Simulation summary

## CsAcO₂ in P6₃/mmc
DFT-r2SCAN results
formation energy from the elements: -2.73 eV/atom

## Cs₂GeCl₄ in Fmm2
r²SCAN+rVV10 results
remark: without LO-TO splitting
highest-frequency Γ mode without LO–TO splitting: 209 1/cm

## Rb₂SnBr₂Cl₂ in I4/mmm
DFT-HSE06 results
calculated lowest direct bandgap: 1.91 eV

## Ba₄Ti₅P₂O₉ in P4/mmm
DFT-r2SCAN results
remark: the magnetic order is undecided
magnetic moment per atom: 0.05 μB/atom

## MgPt₅Si in P4/mmm
DFT-r2SCAN results
formation energy from the elements: -0.69 eV/atom

## rhombohedral NaAsF₆
DFT-r2SCAN results
remark: without LO-TO splitting
highest-frequency Γ mode without LO–TO splitting: 671 1/cm

## CrTh₂N₃ in Immm
DFT-r2SCAN results
V/N: 14.6 Å³ per atom

## TlReO₄ in I4₁/amd
DFT-HSE06 results
calculated lowest direct bandgap: 4.31 eV

## YRh₃Si₂ in P6/mmm
r²SCAN+rVV10, from the Fermi surface results
average unscreened plasma frequency: 4.87 eV

## HgC₂N₃ in P-1
DFT-HSE06 results
calculated lowest direct bandgap: 4.19 eV

## NaCaPt₂P₂ in Imm2
DFT-PBE results
magnetic moment per atom: 0.00 μB/atom

## Hf₃HF₁₁ in Ibam
DFT-r2SCAN results
formation energy from the elements: -3.65 eV/atom

## Sc₂InH₂ in I4/mmm
DFT-PBEsol results
electrical resistivity of a square nanowire 8 nm wide at room temperature: 25.5 μΩ-cm

## LuZrF7 in P21
HSE06, on the structure from r²SCAN, of the electrons alone, at long wavelengths results
refractive index from the HSE06 hybrid functional: 1.475
birefringence Δn calculated with HSE06: 0.012

## orthorhombic CaF₂, temperature: 300
r²SCAN+rVV10 results
τ_4ph⁻¹/τ_tot⁻¹ for heat-carrying modes (r2SCAN-BTE, T = 300 K): 15 %
phonon mean free path at 50% cumulative lattice thermal conductivity at room temperature (BTE, r2SCAN): 4.4 nm

## Cs₃GeI₃Br₂ in Amm2
r²SCAN+rVV10 results
formation energy from the elements: -1.42 eV/atom